Q: What does r2SCAN give for a freestanding [100]-oriented nanowire, 0.65 nm in diameter, of cobalt monosilicide (CoSi) (#198) (14-atom Co₇Si₇ repeat unit) (remark: not checked against measurements; partly reconstructed from the ideal cut; magnetic here, unlike the bulk, perhaps spuriously)?
A: The formation energy per atom relative to the parent bulk crystal at 0 K is 0.934 eV per atom and the energy relative to bulk, normalised to the nominal surface area (T = 0 K) is 2.33 J/m^2.

Task: estimate the PBEsol on rescaled r2SCAN geometries result for a freestanding 1.45 nm thick membrane with (111) surface orientation, made of copper (Cu) (#225) (7 ML thick) (remark: not checked against measurements).
Answer: formation energy per atom relative to the parent bulk crystal at 0 K 0.158 eV per atom and energy relative to bulk, normalised to the nominal surface area (T = 0 K) 1.61 J/m^2

Task: estimate the PBEsol on rescaled r2SCAN geometries result for a free-standing 1.11 nm thick (001) film of NiSi (Pnma) (16 atomic layers, both faces Si-terminated and cut 0.59 Å above the next Ni layer) (remark: not checked against measurements).
Answer: formation energy per atom relative to the parent bulk crystal at 0 K 0.285 eV per atom and energy relative to bulk, normalised to the nominal surface area (T = 0 K) 2.15 J/m^2

Q: What does r2SCAN give for a freestanding 0.66 nm thick membrane with (111) surface orientation, made of rhodium (Rh) (#225) (3 ML thick) (remark: not checked against measurements)?
A: The formation energy per atom relative to the parent bulk crystal at 0 K is 0.576 eV per atom and the energy relative to bulk, normalised to the nominal surface area (T = 0 K) is 2.21 J/m^2.